Computed values

According to r2SCAN+rVV10 with HSE06 band edges, Sr substituting for Mo in 2H-molybdenum(IV) telluride has a most positive thermodynamically stable charge state of 0.00 e and a lowest charge state that is stable of -2 e.
According to r2SCAN+rVV10//rev-vdW-DF2, the reaction MoOCl4* → MoCl4* + O* on Mo(110) precovered with 14.3 Al per nm² (1.12 nm² cell) (remark: the same calculation in rev-vdW-DF2 missed its lab check on clean surfaces' barriers; the saddle has no imaginary mode on a rigid slab) has an ETS relative to the gas-phase reactant of -4.44 eV and a coverage-induced shift of the transition-state energy from its clean-surface value, both relative to the gas phase of 2.17 eV.
At the DD-PBE0 on HSE06 geometries level, a B–Zr defect pair (B_Si–Zr_Si) in alpha-quartz silicon(IV) oxide (charge 0, spin 1/2, about C1 symmetry, nucleus: Si with 4 O at 1.61 to 1.63 Å, 3.9 Å from the atom with the most spin) (remark: the isotropic part lacks core polarization) shows a ²⁹Si isotropic hyperfine coupling constant of 1.54 MHz and an axial spin-dipolar term b of the ²⁹Si A-tensor (A∥ = a_iso + 2b) of -0.16 MHz.
According to ωB97X-D3(BJ), the transition state for the gas-phase ligand-exchange reaction SiH2I2 + Al(C2H5)3 → SiH2ICH2CH3 + Al(C2H5)2I (singlet path) has an interatomic distance R(Si-I) of the cleaving bond of 2.64 Å, a Mayer bond order for the Si-I bond being cleaved of 0.72, an interatomic distance R(Al-C) of the cleaving bond of 2.15 Å, a Mayer bond order for the Al-C bond being cleaved of 0.49, an incipient Si–C bond distance of 2.15 Å and a Mayer bond order of the incipient Si···C bond of 0.61.